tetragonal germanium dioxide, germanium–oxygen divacancy (V_Ge–V_O), charge -1, spin 1/2, about Cs symmetry, nucleus: Ge with 6 O at 1.75 to 1.99 Å, 4.3 Å from the atom with the most spin / DD-PBE0 on HSE06 geometries / quadrupole coupling eQVzz/h of ⁷³Ge: 25.4 MHz / net spin on the atom (in its Voronoi cell): -0.001 electrons
alpha-quartz silica, C-Ge pair (C_O–Ge_Si), charge 0, spin 1, about C1 symmetry, nucleus: Ge with 3 O at 1.73 to 1.74 Å and 1 C at 1.85 Å, part of the defect, 1.85 Å from the atom with the most spin / DD-PBE0 on HSE06 geometries / quadrupole coupling eQVzz/h of ⁷³Ge: 40.3 MHz / net spin on the atom (in its Voronoi cell): 0.034 electrons